When an isolated pair of neutral Ge and Pb atoms (lowest electronic state found) is calculated with scalar-relativistic r2SCAN, the E_HOMO at R = 2.4 Å is -4.60 eV. When gaseous InCl2(OSiH3) (name: dichloro(siloxo)indium) is calculated with ωB97M-V//ωB97X-D3(BJ), the energy change of the anion on relaxation from the neutral geometry is -1.37 eV. We ran DD-RSH-CAM on Sb on Ga's site in alpha-Ga2O3 (space group R-3c) (remark: a further charge may be stable) and found that its highest stable charge state is 2 e and its lower end of the stable charge-state range is 0.00 e. We ran harmonic transition-state theory on r2SCAN+rVV10//rev-vdW-DF2 on the O*-assisted transformation of Ru(acac)3* into Ru(CH3C(O)CHC(CH2)O)(acac)2* and OH* on Ru(10-11) (acac: acetylacetonate) (remark: the same calculation in rev-vdW-DF2 missed its lab check on barriers; close to its periodic image, so may depend on the cell's size; the barrier may be too low, as DFT didn't follow the whole path) and found that its 200 °C forward rate constant per site at unit coverages, log10(k/s⁻¹) is 2.3, its 300 °C forward rate constant per site at unit coverages, log10(k/s⁻¹) is 4.2, its 400 °C forward rate constant per site at unit coverages, log10(k/s⁻¹) is 5.5 and its log10 kb (s⁻¹ per site, unit coverages) at 300 °C is 3.2. We ran harmonic transition-state theory on optB88-vdW//rev-vdW-DF2 on the reaction cyclo[CH(SiI)CHCHCHCH]* → cyclo[CH(Si)CHCHCHCH]* + I* on Ru/Si-terminated CsCl-type RuSi(110) (remark: the same calculation in rev-vdW-DF2 missed its lab check on barriers; close to its periodic image, so may depend on the cell's size; the barrier may be far too high, as the path may not begin at the reactant's lowest pose; DFT didn't follow the whole path) and found that its log10 of the forward rate constant in s⁻¹ at 200 °C is 7.7, its log10 of the forward rate constant in s⁻¹ at 300 °C is 8.5, its log10 of the forward rate constant in s⁻¹ at 400 °C is 9.1 and its log10 kb (s⁻¹ per site, unit coverages) at 300 °C is 9.5. We ran r2SCAN+rVV10//rev-vdW-DF2 on the reaction 4 Al(CH3)3(g) + 1/2 [ScI3]2(g) → Al3Sc(s) + AlI3(g) + 6 C2H6(g) (remark: this method missed its lab check, putting depositions too far uphill) and found that its electronic energy change of the reaction, ΔE is -3.42 eV, its ΔG at 200 °C with each gas at 1 bar is -3.09 eV, its ΔG at 300 °C with each gas at 1 bar is -3.11 eV and its ΔG at 400 °C with each gas at 1 bar is -3.11 eV. We ran rev-vdW-DF2 on the reaction Ir(MeCp)(chd)(g) + 63/2 N2O(g) → Ir(s) + 12 CO2(g) + 63/2 N2(g) + 15/2 H2O(g) (chd: 1,3-cyclohexadiene) (remark: this method missed its lab check, putting depositions too far uphill) and found that its electronic energy change of the reaction, ΔE is -74.89 eV, its ΔG at 200 °C with each gas at 1 bar is -89.63 eV, its ΔG at 300 °C with each gas at 1 bar is -92.41 eV and its ΔG at 400 °C with each gas at 1 bar is -95.25 eV. When L12 Al3Lu is calculated with PBEsol + Boltzmann transport (remark: the same calculation in r2SCAN missed its lab check), the phonon-limited electrical resistivity at 295 K is 7.37 micro-ohm cm, the phonon-limited electrical resistivity at 373 K is 9.59 micro-ohm cm and the phonon-limited electrical resistivity at 673 K is 17.7 micro-ohm cm. When fluorine replacing one silicon atom in the topmost atomic plane of the cobalt/silicon-terminated (100) surface of CoSi (off-site relaxation of F) is calculated with rev-vdW-DF2, the Δz of F from the topmost clean-surface atoms (positive outward) is 0.88 Å, the deviation of the fluorine atom from the regular lattice position is 1.49 Å, the nearest-neighbor F–Co distance is 1.93 Å, the Bader charge of the fluorine atom is -0.65 e and the maximum host-atom displacement Δr_max is 0.11 Å. We ran DFT-r2SCAN on a freestanding 0.59-nm-thick (001)-oriented thin film of niobium arsenide (space group I41md, no. 109) (non-symmetric slab, 4 layers of atoms, niobium-terminated upper face decorated with ordered oxygen adatoms at an areal density of 8.3 nm⁻²) (remark: not checked against measurements; for the clean film: magnetic here, unlike the bulk, perhaps spuriously) and found that its surface binding energy per adsorbed O atom with respect to ½ O2 (negative if favourable, not ZPE-corrected) is -4.17 eV. When wurtzite AlN co-doped with In (8.33% of cation sites) and Lu (8.33% of cation sites) (zero stress, one Al40In4Lu4N48 special quasirandom structure (SQS)) is calculated with DFT-HSE06 (remark: the same calculation in r2SCAN+rVV10 missed its lab check), the ε∞,⊥ is 4.48 and the electronic dielectric constant along [0001] is 4.66. We ran rev-vdW-DF2 on an antiparallel ZrSe2 bilayer undergoing an interlayer translation from the AbC AcB to the AbC BaC registry (stacking listed bottom to top, anions in uppercase) (remark: not checked against measurements; sensitive to the choice of valence shells) and found that its interlayer binding energy Eb is 18.93 meV/Å^2, its sliding energy barrier is 13.12 meV per unit cell, its sliding energy barrier per unit area is 1.067 meV/Å^2 and its ideal interlayer shear strength is 247 MPa.